amorphous phase of HfSiO4, reaction Hf-O + H2S → Hf-SH + H-O of one molecule with one Hf-O bond, for one 2.09 Å Hf–O bond chosen for its low-energy transition state, attacked Hf coordinated by 6 O, leaving O by 3 Hf, Hf–O–Hf angles 97° and 151° to that bond; transition-state theory on r2SCAN+rVV10 (remark: not checked against measurements; a learned potential made the glass; other bonds change too; may be several orders of magnitude too high; the search is unsure in glasses with a metal; the attacked bond doesn't fully break; no tunnelling or back reaction); log10 of the reaction rate constant k in s⁻¹ at 25 °C, starting from the molecular precursor state beside the bond: 0.6; decadic logarithm of the rate in s⁻¹, normalised per bond, with the dissolved molecules in equilibrium with 1 bar of gas at 25 °C: 0.6
H diffusion into the Si-terminated ZrSi2(021) surface, axes c < a < b, the most weakly bound atom of an adsorbed layer of 9.8 H atoms/nm² (6 per cell), with the others left on the surface, from its most stable site up to 2.58 Å deep to that 2.58 to 5.16 Å deep, no tunneling; RPBE + harmonic transition-state theory on rescaled rev-vdW-DF2 geometries and vibrations (remark: not checked against measurements); log₁₀ k (T = 200 °C, k in s⁻¹): 9.5; log₁₀ k (T = 300 °C, k in s⁻¹): 10.2; log₁₀ k (T = 400 °C, k in s⁻¹): 10.6
inward N diffusion at stepped Rh(211), most weakly bound atom of a 9.9 atoms/nm² N adlayer (7 per cell), the rest remaining adsorbed, from its most stable subsurface site within 2.15 Å of the surface to its most stable site at a depth of 2.15–4.3 Å; rev-vdW-DF2 + harmonic transition-state theory (remark: not checked against measurements; a whole plane shifted sideways, so it may depend on the slab's size); log₁₀ k (T = 200 °C, k in s⁻¹): -2.9; log₁₀ k (T = 300 °C, k in s⁻¹): -0.1; log₁₀ k (T = 400 °C, k in s⁻¹): 1.8
H diffusion into the Ru(10-11) surface, 1.5 H/nm², most stable surface site → most stable subsurface site within the top 2.15 Å, no tunneling correction; r2SCAN+rVV10 + harmonic transition-state theory on rescaled rev-vdW-DF2 geometries and vibrations (remark: the same calculation in rev-vdW-DF2 missed its lab check); log₁₀ k (T = 200 °C, k in s⁻¹): -5.0; log₁₀ k (T = 300 °C, k in s⁻¹): -1.9; log₁₀ k (T = 400 °C, k in s⁻¹): 0.3
B out-diffusion at the Ni/Si-terminated NiSi(010) surface, axis convention b < a < c, θ(B) = 1.7 nm⁻², hop from the preferred site 0–2.15 Å deep to the preferred adsorption site; BEEF-vdW + harmonic transition-state theory on rescaled rev-vdW-DF2 geometries and vibrations (remark: not checked against measurements; a host atom moved far off its site; metastable, as a structure with a displaced host atom lies over 1 eV lower); log₁₀ k (T = 200 °C, k in s⁻¹): 8.3; log₁₀ k (T = 300 °C, k in s⁻¹): 9.1; log₁₀ k (T = 400 °C, k in s⁻¹): 9.8
B diffusion into the W(110) surface, boron at 1.8 atoms per nm², moving from its lowest energy minimum at depths up to 2.15 Å to its lowest at depths of 2.15 to 4.3 Å; BEEF-vdW + harmonic transition-state theory on rescaled rev-vdW-DF2 geometries and vibrations (remark: not checked against measurements); log₁₀ k (T = 200 °C, k in s⁻¹): -14.6; log₁₀ k (T = 300 °C, k in s⁻¹): -9.8; log₁₀ k (T = 400 °C, k in s⁻¹): -6.4
H out-diffusion at the Mo(111) surface, H adlayer at 9.7 atoms nm⁻², 5 per cell, its weakest-bound atom from the most stable site 2.15–4.3 Å deep to the most stable site no deeper than 2.15 Å, other adatoms left on the surface, no tunneling; r2SCAN+rVV10 + harmonic transition-state theory on rescaled rev-vdW-DF2 geometries and vibrations (remark: not checked against measurements); log₁₀ k (T = 200 °C, k in s⁻¹): 11.5; log₁₀ k (T = 300 °C, k in s⁻¹): 11.8; log₁₀ k (T = 400 °C, k in s⁻¹): 12.1
silicon-rich amorphous SiN:H containing 13 at.% hydrogen (modeled as Si52N56H16), reaction Si-H + HCl → Si-Cl + H2 of one molecule with one Si-H bond, representative 1.49 Å bond, attacked Si with 1 H, 1 N and 2 Si neighbours, leaving H with 1 Si neighbours; transition-state theory on r2SCAN+rVV10 (remark: not checked against measurements; the glass is a bond-switching model; may be several orders of magnitude too high; no tunnelling or back reaction); log10 of the reaction rate constant k in s⁻¹ at 25 °C, starting from the molecular precursor state beside the bond: -11.8; decadic logarithm of the rate in s⁻¹, normalised per bond, with the dissolved molecules in equilibrium with 1 bar of gas at 25 °C: -18.1
diffusion of subsurface F toward the Si-terminated NiSi2(111) surface, F coverage 5.9 atoms/nm² (3 per cell), most weakly bound atom moving from its most stable subsurface site (depth ≤ 2.58 Å) to its most stable surface site, the rest staying adsorbed; RPBE + harmonic transition-state theory on rescaled rev-vdW-DF2 geometries and vibrations (remark: not checked against measurements; a whole plane shifted sideways, so it may depend on the slab's size; the saddle leads to a state with another adatom moved); log₁₀ k (T = 200 °C, k in s⁻¹): 3.3; log₁₀ k (T = 300 °C, k in s⁻¹): 4.9; log₁₀ k (T = 400 °C, k in s⁻¹): 6.0
amorphous phase of TeO2, reaction Te-O + NH3 → Te-NH2 + H-O of one molecule with one Te-O bond, at one 1.84 Å bond picked for a low transition state, with the attacked Te bonded to 4 O, and the leaving O to 1 Te; transition-state theory on r2SCAN+rVV10 (remark: not checked against measurements; a learned potential made the glass; may be several orders of magnitude too high; the attacked bond doesn't fully break; no tunnelling or back reaction); log10 of the reaction rate constant k in s⁻¹ at 25 °C, starting from the molecular precursor state beside the bond: 1.1; decadic logarithm of the rate in s⁻¹, normalised per bond, with the dissolved molecules in equilibrium with 1 bar of gas at 25 °C: -11.5
near-surface diffusion of O deeper into Al/Rh-terminated RhAl(110), 1.3 oxygen atoms nm⁻², surface to subsurface (depth ≤ 2.15 Å), most stable site in each region; BEEF-vdW + harmonic transition-state theory on rescaled rev-vdW-DF2 geometries and vibrations (remark: not checked against measurements); log₁₀ k (T = 200 °C, k in s⁻¹): -23.5; log₁₀ k (T = 300 °C, k in s⁻¹): -17.2; log₁₀ k (T = 400 °C, k in s⁻¹): -12.7
F diffusion into the Ir(111) surface, the most weakly bound atom of an adsorbed layer of 10.3 F atoms/nm² (6 per cell), with the others left on the surface, from its most stable site on the surface to that 2.15 to 4.3 Å deep; rev-vdW-DF2 + harmonic transition-state theory (remark: not checked against measurements; rough, as the saddle is mainly a motion of other atoms; the saddle leads to a state with a displaced host atom); log₁₀ k (T = 200 °C, k in s⁻¹): -53.7; log₁₀ k (T = 300 °C, k in s⁻¹): -42.2; log₁₀ k (T = 400 °C, k in s⁻¹): -34.0
inward diffusion of N at the Cu(110) surface, 1.8 N atoms/nm², from its most stable site up to 2.15 Å deep to that 2.15 to 4.3 Å deep; RPBE + harmonic transition-state theory on rescaled rev-vdW-DF2 geometries and vibrations (remark: the same calculation in rev-vdW-DF2 missed its lab check; a host atom moved far off its site; a whole plane shifted sideways, so it may depend on the slab's size); log₁₀ k (T = 200 °C, k in s⁻¹): 1.7; log₁₀ k (T = 300 °C, k in s⁻¹): 3.6; log₁₀ k (T = 400 °C, k in s⁻¹): 5.0
amorphous phase of GeS2, reaction Ge-S + HCl → Ge-Cl + H-S of one molecule with one Ge-S bond, single reaction site picked for a low TS: breaking bond 2.34 Å, first shell of attacked Ge 2 S, first shell of leaving S 2 Ge, angle at leaving atom 83°; transition-state theory on r2SCAN+rVV10 (remark: not checked against measurements; a learned potential made the glass; may be several orders of magnitude too high; no tunnelling or back reaction); log10 of the reaction rate constant k in s⁻¹ at 25 °C, starting from the molecular precursor state beside the bond: 10.4; decadic logarithm of the rate in s⁻¹, normalised per bond, with the dissolved molecules in equilibrium with 1 bar of gas at 25 °C: 4.2
B out-diffusion at the Co/Si-terminated CoSi2(110) surface, 1.2 B atoms/nm², from the most stable subsurface site within 2.15 Å of the surface to the most stable surface site; BEEF-vdW + harmonic transition-state theory on rescaled rev-vdW-DF2 geometries and vibrations (remark: not checked against measurements; a host atom moved far off its site); log₁₀ k (T = 200 °C, k in s⁻¹): 9.2; log₁₀ k (T = 300 °C, k in s⁻¹): 9.9; log₁₀ k (T = 400 °C, k in s⁻¹): 10.3
C diffusion into the Al-terminated Al3Ti(110) surface, carbon at 1.4 atoms per nm², moving from its lowest energy minimum at depths up to 2.15 Å to its lowest at depths of 2.15 to 5 Å; RPBE + harmonic transition-state theory on rescaled rev-vdW-DF2 geometries and vibrations (remark: not checked against measurements; a whole plane shifted sideways, so it may depend on the slab's size); log₁₀ k (T = 200 °C, k in s⁻¹): -8.8; log₁₀ k (T = 300 °C, k in s⁻¹): -4.9; log₁₀ k (T = 400 °C, k in s⁻¹): -2.2
near-surface diffusion of H deeper into Si/Ti-terminated TiSi(210), axes b < c < a, the most weakly bound atom of an adsorbed layer of 10.3 H atoms/nm² (10 per cell), with the others left on the surface, from its most stable site on the surface to that up to 2.15 Å deep, no tunneling; BEEF-vdW + harmonic transition-state theory on rescaled rev-vdW-DF2 geometries and vibrations (remark: not checked against measurements; the saddle leads to a state with another adatom moved); log₁₀ k (T = 200 °C, k in s⁻¹): 5.6; log₁₀ k (T = 300 °C, k in s⁻¹): 6.9; log₁₀ k (T = 400 °C, k in s⁻¹): 7.8
outward S diffusion at the Al-terminated (110) surface of γ-TiAl, indices of the four-atom cell, 1.5 S atoms/nm², from its most stable site 2.15 to 5 Å deep to that up to 2.15 Å deep; BEEF-vdW + harmonic transition-state theory on rescaled rev-vdW-DF2 geometries and vibrations (remark: not checked against measurements; metastable, as a structure with a displaced host atom lies lower); log₁₀ k (T = 200 °C, k in s⁻¹): -4.7; log₁₀ k (T = 300 °C, k in s⁻¹): -1.6; log₁₀ k (T = 400 °C, k in s⁻¹): 0.6
amorphous phase of Hf2Si2O5N2, reaction Hf-O + H2 → Hf-H + H-O of one molecule with one Hf-O bond, single typical site: bond length 2.17 Å, Hf under attack with 6 O and 1 N neighbors, departing O with 1 Si and 2 Hf neighbors at 98° and 121° to the bond; transition-state theory on r2SCAN+rVV10 (remark: not checked against measurements; a learned potential made the glass; other bonds change too; may be several orders of magnitude too high; the search is unsure in glasses with a metal; includes the molecule's move from another atom, where it may react more easily; the attacked bond doesn't fully break; no tunnelling or back reaction); log10 of the reaction rate constant k in s⁻¹ at 25 °C, starting from the molecular precursor state beside the bond: -13.3
amorphous phase of GeSe2, reaction Ge-Se + HBr → Ge-Br + H-Se of one molecule with one Ge-Se bond, for one representative 2.65 Å Ge–Se bond, attacked Ge coordinated by 3 Se, leaving Se by 3 Ge, at 97° and 105° to the breaking bond; transition-state theory on r2SCAN+rVV10 (remark: not checked against measurements; a learned potential made the glass; may be several orders of magnitude too high; the attacked bond doesn't fully break; no tunnelling or back reaction); log10 of the reaction rate constant k in s⁻¹ at 25 °C, starting from the molecular precursor state beside the bond: -3.7; decadic logarithm of the rate in s⁻¹, normalised per bond, with the dissolved molecules in equilibrium with 1 bar of gas at 25 °C: -12.8
N out-diffusion at the Al/Ru-terminated RuAl(110) surface, N overlayer of areal density 5.3 nm⁻² (4 atoms per cell), most weakly held atom rising from its optimal site 2.15 to 4.3 Å beneath the surface to its optimal site no more than 2.15 Å beneath it, remainder left adsorbed; r2SCAN+rVV10 + harmonic transition-state theory on rescaled rev-vdW-DF2 geometries and vibrations (remark: not checked against measurements; the slab may have a lower magnetic state); log₁₀ k (T = 200 °C, k in s⁻¹): -10.0; log₁₀ k (T = 300 °C, k in s⁻¹): -5.9; log₁₀ k (T = 400 °C, k in s⁻¹): -3.1
amorphous SiBCN with 8 at.% H (Si28B24N54C8H10 model), reaction Si-N + HBr → Si-Br + H-N of one molecule with one Si-N bond, one site selected as typical, initial bond length 1.67 Å, attacked Si linked to 3 N and 1 C, leaving-group N to 3 Si at 124° and 140° to the bond being broken; transition-state theory on r2SCAN+rVV10 (remark: not checked against measurements; the glass is a bond-switching model; other bonds change too; this glass's gap and easiest reactions may be those of defects; may be several orders of magnitude too high; the attacked bond doesn't fully break; no tunnelling or back reaction); log10 of the reaction rate constant k in s⁻¹ at 25 °C, starting from the molecular precursor state beside the bond: 10.9; decadic logarithm of the rate in s⁻¹, normalised per bond, with the dissolved molecules in equilibrium with 1 bar of gas at 25 °C: -111.1
B- and P-doped silica glass with B:P:Si = 3:2:14 (simulated as Si28B6P4O75), reaction P=O + H2 → P(H)-OH of one molecule with one P=O bond, at one 1.46 Å bond picked for a low transition state, with the attacked P bonded to O at 1.46, O at 1.55, O at 1.57 and O at 1.57 Å, and the double bond's O to 1 P; transition-state theory on r2SCAN+rVV10 (remark: not checked against measurements; the glass is a bond-switching model; may be several orders of magnitude too high; the highest of 2 saddles; rough, as the saddle's unstable mode wasn't resolved; a higher saddle may lie on the way; no tunnelling or back reaction); log10 of the reaction rate constant k in s⁻¹ at 25 °C, starting from the molecular precursor state beside the bond: -11.2; decadic logarithm of the rate in s⁻¹, normalised per bond, with the dissolved molecules in equilibrium with 1 bar of gas at 25 °C: -22.1
amorphous phase of CaMgSi2O6, reaction Ca-O + HF → Ca-F + H-O of one molecule with one Ca-O bond, at one typical 2.43 Å bond of the attacked CaO7 unit, leaving-group O attached to 1 Si and 3 Ca, its other bonds at 105°, 110° and 117° to this one; transition-state theory on r2SCAN+rVV10 (remark: not checked against measurements; a learned potential made the glass; other bonds change too; the search is unsure in glasses with a metal; no tunnelling or back reaction); log10 of the reaction rate constant k in s⁻¹ at 400 °C, starting from the molecular precursor state beside the bond: 7.2; decadic logarithm of the rate in s⁻¹, normalised per bond, with the dissolved molecules in equilibrium with 1 bar of gas at 400 °C: 4.6; log10 of the reaction rate constant k in s⁻¹ at 900 °C, starting from the molecular precursor state beside the bond: 9.9; decadic logarithm of the rate in s⁻¹, normalised per bond, with the dissolved molecules in equilibrium with 1 bar of gas at 900 °C: 5.0
outward diffusion of nitrogen at the Mo/Si-terminated tetragonal MoSi2(110) surface, N coverage 9.3 atoms/nm² (5 per cell), most weakly bound atom moving from its most stable subsurface site (depth ≤ 2.15 Å) to its most stable surface site, the rest staying adsorbed; r2SCAN+rVV10 + harmonic transition-state theory on rescaled rev-vdW-DF2 geometries and vibrations (remark: not checked against measurements; the layer reconstructs the surface, and other reconstructions may be lower; a whole plane shifted sideways, so it may depend on the slab's size); log₁₀ k (T = 200 °C, k in s⁻¹): -10.3; log₁₀ k (T = 300 °C, k in s⁻¹): -6.2; log₁₀ k (T = 400 °C, k in s⁻¹): -3.4
inward diffusion of N at the Si-terminated NbSi2(10-12) surface, the most weakly bound atom of an adsorbed layer of 9.8 N atoms/nm² (10 per cell), with the others left on the surface, from its most stable site up to 2.15 Å deep to that 2.15 to 4.3 Å deep; BEEF-vdW + harmonic transition-state theory on rescaled rev-vdW-DF2 geometries and vibrations (remark: not checked against measurements; the layer reconstructs the surface, and other reconstructions may be lower); log₁₀ k (T = 200 °C, k in s⁻¹): -6.3; log₁₀ k (T = 300 °C, k in s⁻¹): -2.9; log₁₀ k (T = 400 °C, k in s⁻¹): -0.5
S out-diffusion at the Ti(0001) surface, 1.9 × 10¹⁴ S atoms/cm², migration from the most favorable site 2.15–4.3 Å deep to the most favorable one no deeper than 2.15 Å; rev-vdW-DF2 + harmonic transition-state theory (remark: not checked against measurements; magnetic, but relaxed without spin); log₁₀ k (T = 200 °C, k in s⁻¹): -3.4; log₁₀ k (T = 300 °C, k in s⁻¹): -0.6; log₁₀ k (T = 400 °C, k in s⁻¹): 1.4
hydrogenated amorphous silicon carbide (SiC:H) with 42% H (modelled as Si40C44H60), reaction Si-C + H2S → Si-SH + H-C of one molecule with one Si-C bond, at one 1.9 Å bond picked as typical, with the attacked Si bonded to 4 C, and the leaving C to 2 H and 2 Si at angles of 106°, 108° and 109° to the bond; transition-state theory on r2SCAN+rVV10 (remark: not checked against measurements; the glass is a bond-switching model; other bonds change too; may be several orders of magnitude too high; the highest of 2 saddles; rough, as the saddle's unstable mode wasn't resolved; no tunnelling or back reaction); log10 of the reaction rate constant k in s⁻¹ at 25 °C, starting from the molecular precursor state beside the bond: -39.6; decadic logarithm of the rate in s⁻¹, normalised per bond, with the dissolved molecules in equilibrium with 1 bar of gas at 25 °C: -57.4
porous OSG low-k dielectric (SiCOH) with Si:CH3 = 3:2 (represented by Si27C18O45H54), reaction Si-O + H2S → Si-SH + H-O of one molecule with one Si-O bond, one site selected for low final-state energy, d(Si–O) = 1.63 Å, ∠Si–O–Si = 151°, attacked Si with 3 O and 1 C neighbors, leaving O with 2 Si; transition-state theory on r2SCAN+rVV10 (remark: not checked against measurements; the glass is a bond-switching model; may be several orders of magnitude too high; rough, as the saddle's unstable mode wasn't resolved; no tunnelling or back reaction); log10 of the reaction rate constant k in s⁻¹ at 25 °C, starting from the molecular precursor state beside the bond: -21.6; decadic logarithm of the rate in s⁻¹, normalised per bond, with the dissolved molecules in equilibrium with 1 bar of gas at 25 °C: -22.3
diffusion of subsurface F toward the Si-terminated PtSi(011) surface, b < a < c setting, least strongly bound atom of a 5.1 nm⁻² F adlayer (4/cell), the rest staying adsorbed, lowest-energy site 2.37–4.73 Å deep → lowest-energy site ≤ 2.37 Å deep; r2SCAN+rVV10 + harmonic transition-state theory on rescaled rev-vdW-DF2 geometries and vibrations (remark: not checked against measurements); log₁₀ k (T = 200 °C, k in s⁻¹): -2.3; log₁₀ k (T = 300 °C, k in s⁻¹): 0.4; log₁₀ k (T = 400 °C, k in s⁻¹): 2.2
outward diffusion of B at the Al/Co-terminated CoAl(110) surface, 1.5 B atoms/nm², from its most stable site up to 2.15 Å deep to that on the surface; RPBE + harmonic transition-state theory on rescaled rev-vdW-DF2 geometries and vibrations (remark: not checked against measurements; run without spin, though it may be magnetic; a host atom moved far off its site); log₁₀ k (T = 200 °C, k in s⁻¹): 2.8; log₁₀ k (T = 300 °C, k in s⁻¹): 4.5; log₁₀ k (T = 400 °C, k in s⁻¹): 5.7
hydrogenated amorphous silicon carbonitride (a-SiCN:H, 21 at.% H, Si46N32C26H28 cell), reaction Si-H + HBr → Si-Br + H2 of one molecule with one Si-H bond, Si–H site (1.49 Å, chosen for a low product energy): attacked Si bonded to 1 H, 2 N, 1 C, leaving H to 1 Si; transition-state theory on r2SCAN+rVV10 (remark: not checked against measurements; the glass is a bond-switching model; this glass's gap and easiest reactions may be those of defects; may be several orders of magnitude too high; no tunnelling or back reaction); log10 of the reaction rate constant k in s⁻¹ at 25 °C, starting from the molecular precursor state beside the bond: -6.9; decadic logarithm of the rate in s⁻¹, normalised per bond, with the dissolved molecules in equilibrium with 1 bar of gas at 25 °C: -13.2